Calculated properties

With r2SCAN+U, we obtain for BaTi6O11 (Cmc21) a net magnetic moment of 0.00 μB per atom.

Calculations on LiPdRhF6 (P-31c) with DFT-r2SCAN yield a net magnetic moment of 0.00 μB per atom.

With DFT-r2SCAN, we obtain for La3Ag2Sn (Cmmm) a net magnetic moment of 0.13 μB per atom.

Calculations on CuMg2V2O8 (P21/c) with DFT-r2SCAN yield a net magnetic moment of 0.08 μB per atom.

Calculations on CsCu2TcBr8 (C2/m) with r2SCAN+U+rVV10 yield a net magnetic moment of 0.00 μB per atom.

With r2SCAN+U, we obtain for Rb2NpI4Br2 (C2/m) a net magnetic moment of 0.00 μB per atom.

With DFT-r2SCAN, we obtain for Cs2KRuOF5 (I4mm) a net magnetic moment of 0.00 μB per atom.

Calculations on Fe7Co (Pmmm) with DFT-r2SCAN yield a net magnetic moment of 2.54 μB per atom.

With r2SCAN+U, we obtain for Ti15VO24 (P1) a net magnetic moment of 0.00 μB per atom.

Calculations on La4Bi2Sb (I-42d) with r2SCAN+rVV10 yield a net magnetic moment of 0.31 μB per atom.

With r2SCAN+U, we obtain for YMnFeO5 (Pbam) a net magnetic moment of 0.25 μB per atom.

Calculations on TiVMoPt (F-43m) with DFT-r2SCAN yield a net magnetic moment of 0.25 μB per atom.